Simulation summary

β-phase Si3N4(0001) (areal densities: OH 6.0 nm⁻², NH 6.0 nm⁻²), ordered monolayer of the aminosilane C16H37NSi (O-H* + R-SiMe2(NMe2) → O-SiMe2R* + HNMe2, R = dodecyl), areal density 2 nm⁻², 1-molecule supercell; BEEF-vdW on rev-vdW-DF2 geometries (remark: not checked against measurements); monolayer formation energy per molecule from the uncoated substrate and the vapor (negative values favorable): -1.57 eV
bare (-111)-oriented monoclinic HfO2 surface, ordered monolayer of the phosphonic acid C11H25O4P (R-PO(OH)2 → RPO3H* + H*, R = 11-hydroxyundecyl, H* on a surface anion), areal density 4.58 nm⁻², 2-molecule supercell; rev-vdW-DF2 (remark: not checked against measurements; a proton has passed between the heads, so the equation gives their average form); monolayer formation energy per molecule from the uncoated substrate and the vapor (negative values favorable): -3.58 eV; grafting energy per unit area from the vapour onto the ungrafted surface (negative = favourable): -16.4 eV/nm²
bare (101)-oriented anatase TiO2 substrate, ordered monolayer of the carboxylic acid C7H6O2 (R-COOH → RCOO* + H*, R = phenyl, H* on a surface anion), areal density 3.45 nm⁻², 2-molecule supercell; BEEF-vdW on rev-vdW-DF2 geometries (remark: not checked against measurements); monolayer formation energy per molecule from the uncoated substrate and the vapor (negative values favorable): -1.12 eV
pristine Co(0001), ordered monolayer of the alcohol C8H18O (R-OH → RO* + ½ H2, R = octyl), areal density 5.44 nm⁻², 2-molecule supercell; BEEF-vdW on rev-vdW-DF2 geometries (remark: not checked against measurements); monolayer formation energy per molecule from the uncoated substrate and the vapor (negative values favorable): -0.71 eV; Φ_bare: 5.14 eV
(0001)-oriented α-Al2O3 with a hydroxylated surface (15.3 bridging OH sites/nm²), ordered monolayer of the aminosilane C12H29NSi (O-H* + R-SiMe2(NMe2) → O-SiMe2R* + HNMe2, R = octyl), areal density 2.04 nm⁻², 2-molecule supercell; BEEF-vdW on rev-vdW-DF2 geometries (remark: not checked against measurements); monolayer formation energy per molecule from the uncoated substrate and the vapor (negative values favorable): -0.47 eV
pristine Cu(111), ordered monolayer of the alkyne C6H10 (R-C≡CH → RCC* + ½ H2, R = butyl), areal density 4.55 nm⁻², 1-molecule supercell; BEEF-vdW on rev-vdW-DF2 geometries (remark: not checked against measurements); monolayer formation energy per molecule from the uncoated substrate and the vapor (negative values favorable): -0.50 eV; Φ_bare: 4.98 eV
pristine Au(111), ordered monolayer of the phosphonic acid C18H39O3P (R-PO(OH)2 → RPO3H* + ½ H2, R = octadecyl), areal density 4.58 nm⁻², 1-molecule supercell; rev-vdW-DF2 (remark: not checked against measurements; without the herringbone reconstruction); monolayer formation energy per molecule from the uncoated substrate and the vapor (negative values favorable): -1.89 eV; grafting energy per unit area from the vapour onto the ungrafted surface (negative = favourable): -8.7 eV/nm²; Φ_bare: 5.44 eV
pristine Ru(0001), ordered monolayer of the alkyne C20H38 (R-C≡CH → RCC* + ½ H2, R = octadecyl), areal density 3.97 nm⁻², 1-molecule supercell; optB88-vdW on rev-vdW-DF2 geometries (remark: not checked against measurements); monolayer formation energy per molecule from the uncoated substrate and the vapor (negative values favorable): -4.49 eV
bare TiN(100), ordered monolayer of the alkyne C10H18 (R-C≡CH → RCC* + ½ H2, R = octyl), 3.2 molecules per nm², 2 per cell; rev-vdW-DF2 (remark: not checked against measurements); monolayer formation energy per molecule from the uncoated substrate and the vapor (negative values favorable): -0.87 eV; grafting energy per unit area from the vapour onto the ungrafted surface (negative = favourable): -2.8 eV/nm²; Φ_bare: 3.19 eV
bare (001)-oriented monoclinic WO3 surface, ordered monolayer of the amine C10H6F17N (R-NH2 → RNH2*, R = 1H,1H,2H,2H-perfluorodecyl), areal density 1.84 nm⁻², 1-molecule supercell; BEEF-vdW on rev-vdW-DF2 geometries (remark: not checked against measurements); monolayer formation energy per molecule from the uncoated substrate and the vapor (negative values favorable): -1.87 eV
bare (111) surface of Cu2O, ordered monolayer of the thiol C6H5F9S (R-SH → RS* + H*, R = 1H,1H,2H,2H-perfluorohexyl, H* on a surface anion), areal density 1.61 nm⁻², 1-molecule supercell; BEEF-vdW on rev-vdW-DF2 geometries (remark: not checked against measurements; a non-stoichiometric surface may be more stable; includes a rearrangement of the surface); monolayer formation energy per molecule from the uncoated substrate and the vapor (negative values favorable): -2.28 eV
bare W(110), ordered monolayer of the alcohol C8H18O (R-OH → RO* + ½ H2, R = octyl), 3.54 molecules per nm², 1 per cell; optB88-vdW on rev-vdW-DF2 geometries (remark: not checked against measurements); monolayer formation energy per molecule from the uncoated substrate and the vapor (negative values favorable): -2.47 eV